Calculated properties

amorphous SiO2 with 4.1 OH per nm², reaction O-H* + MoCp2H2 → O-MoH2(C5H5)* + CpH (MoCp2H2 = bis(cyclopentadienyl)dihydridomolybdenum), 1.45 nm² cell, gas at 10 Pa
functional: transition-state theory on optB88-vdW//r2SCAN+rVV10
remark: r2SCAN+rVV10 missed its lab check on sticking probabilities; one patch of a glass that a learned potential made; the adsorbed and transition states count from slightly different forms of the surface; the product can fall back, so it assumes a further step that takes 1 s; the reference surface relaxed to a lower form; the slab has a lower form; with estimated vibrations
log₁₀ of the net reaction rate per surface site (s⁻¹) at 150 °C, side reactions ignored: -5.7
log₁₀ of the net reaction rate per surface site (s⁻¹) at 250 °C, side reactions ignored: -5.0
log₁₀ of the net reaction rate per surface site (s⁻¹) at 350 °C, side reactions ignored: -3.8
log₁₀ of the net reaction rate per surface site (s⁻¹) at 450 °C, side reactions ignored: -2.9

amorphous Si3N4 with surface densities of 4.3 NH2 and 4.3 NH per nm², reaction MeSH → SMe* + H* (by S-H scission, opening one of the surface's Si-N bonds; MeSH = methanethiol), 1.16 nm² surface unit cell, gas-phase pressure of 10 Pa
functional: transition-state theory on ωB97M-V//r2SCAN+rVV10
remark: r2SCAN+rVV10 missed its lab check on sticking probabilities; its edge-sharing tetrahedra may be unusually reactive; one patch of a glass that a learned potential made; the product can fall back, so it assumes a further step that takes 1 s; the slab has a lower form; with estimated vibrations
log₁₀ of the net reaction rate per surface site (s⁻¹) at 150 °C, side reactions ignored: -7.2
log₁₀ of the net reaction rate per surface site (s⁻¹) at 250 °C, side reactions ignored: -8.1
log₁₀ of the net reaction rate per surface site (s⁻¹) at 350 °C, side reactions ignored: -8.8
log₁₀ of the net reaction rate per surface site (s⁻¹) at 450 °C, side reactions ignored: -9.2